Calculated properties

Q: What does r2SCAN meta-GGA give for N<sub>9</sub>Ta<sub>8</sub>W [R3m]?
A: The shear modulus is 259 GPa and the Young's modulus is 630 GPa.

Task: estimate the r2SCAN meta-GGA result for Ca<sub>3</sub>InTe<sub>4</sub> [Pm-3m].
Answer: calculated band gap 0.00 eV

Q: What does r2SCAN meta-GGA give for a (011)-oriented surface of SnZr<sub>2</sub> [Pnma]?
A: The work function is 4.11 eV.

Q: What does HSE06 hybrid DFT give for PtWZn [F-43m]?
A: The calculated band gap is 0.00 eV.

Task: estimate the r2SCAN meta-GGA result for O<sub>8</sub>RbTi<sub>5</sub> [Pm] (remark: the magnetic order is undecided).
Answer: net moment 0.07 μB per atom

Task: estimate the r2SCAN meta-GGA result for Cu<sub>2</sub>La<sub>2</sub>SSe<sub>3</sub> [P2<sub>1</sub>].
Answer: energy of formation -1.59 eV per atom

Task: estimate the r2SCAN+rVV10 result for Ga<sub>4</sub>In<sub>4</sub>S<sub>17</sub>Zn<sub>5</sub> [I-4].
Answer: energy of formation -0.83 eV per atom

Task: estimate the HSE06 hybrid DFT result for S<sub>2</sub>Se [C2].
Answer: calculated band gap 2.34 eV